{"compound": "SrMoO3 (strontium molybdate(IV))", "space_group": "C2/m", "method": "r2SCAN+U", "nearest neighbours (Mo–O) [Å]": 1.98, "nearest neighbours (Sr–O) [Å]": 2.52}
{"compound": "Ruddlesden-Popper HfSr2O4", "method": "r²SCAN", "nearest neighbours (Hf–O) [Å]": 2.05, "nearest neighbours (Sr–O) [Å]": 2.40}
{"compound": "ScTiO3", "space_group": "R-3", "method": "r2SCAN+U", "nearest neighbours (Ti–O) [Å]": 2.03, "nearest neighbours (Sc–O) [Å]": 2.06}
{"compound": "PdCuP2O7", "space_group": "C2/c", "method": "r²SCAN", "nearest neighbours (P–O) [Å]": 1.50, "nearest neighbours (Cu–O) [Å]": 1.89, "nearest neighbours (Pd–O) [Å]": 2.01}
{"compound": "SrGeF6 (strontium hexafluorogermanate)", "space_group": "R-3", "method": "r²SCAN", "nearest neighbours (Ge–F) [Å]": 1.80, "nearest neighbours (Sr–F) [Å]": 2.44}
{"compound": "WO2F", "space_group": "C2/c", "method": "r2SCAN+U", "nearest neighbours (W–O) [Å]": 1.84, "nearest neighbours (W–F) [Å]": 2.03}
{"compound": "PdCaF5", "space_group": "C2/c", "method": "r²SCAN", "nearest neighbours (Pd–F) [Å]": 1.93, "nearest neighbours (Ca–F) [Å]": 2.20}
{"compound": "NaLaSe2", "space_group": "R-3m", "method": "r2SCAN+rVV10", "nearest neighbours (La–Se) [Å]": 3.01, "nearest neighbours (Na–Se) [Å]": 3.07}
{"compound": "Mg2SeS", "space_group": "P3m1", "method": "r²SCAN", "nearest neighbours (Mg–S) [Å]": 2.45, "nearest neighbours (Mg–Se) [Å]": 2.54}
{"compound": "Ca2SiO4 (C2S)", "space_group": "P21/c", "method": "r²SCAN", "nearest neighbours (Si–O) [Å]": 1.62, "nearest neighbours (Ca–O) [Å]": 2.29}
{"compound": "Bi2Ba3O6", "space_group": "P-1", "method": "r²SCAN", "nearest neighbours (Bi–O) [Å]": 2.04, "nearest neighbours (Ba–O) [Å]": 2.56}
{"compound": "GaCd2CuTe4", "space_group": "I-42m", "method": "r2SCAN+rVV10", "nearest neighbours (Cu–Te) [Å]": 2.59, "nearest neighbours (Ga–Te) [Å]": 2.65, "nearest neighbours (Cd–Te) [Å]": 2.80}
{"compound": "CaVF5", "space_group": "C2/c", "method": "r2SCAN+U", "nearest neighbours (V–F) [Å]": 1.89, "nearest neighbours (Ca–F) [Å]": 2.21}
{"compound": "SnPt2Y2", "space_group": "C2/c", "method": "r²SCAN", "nearest neighbours (Pt–Pt) [Å]": 2.63, "nearest neighbours (Pt–Sn) [Å]": 2.74, "nearest neighbours (Y–Pt) [Å]": 2.94}
{"compound": "double perovskite SmBa2SbO6", "method": "r²SCAN", "nearest neighbours (Sb–O) [Å]": 1.99, "nearest neighbours (Sm–O) [Å]": 2.28, "nearest neighbours (Ba–O) [Å]": 3.02}
{"compound": "AlNa3As2", "space_group": "Ibam", "method": "r²SCAN", "nearest neighbours (Al–As) [Å]": 2.51, "nearest neighbours (Na–As) [Å]": 2.92}